{"compound": "A15 Zr3Au", "space_group": "Pm-3n", "system": "(321) surface", "method": "r²SCAN+rVV10", "work function [eV]": 3.55}
{"compound": "Ru6Zr5Mg", "space_group": "P-3m1, no. 164", "system": "(01-12) surface plane", "method": "r²SCAN", "work function [eV]": 3.69}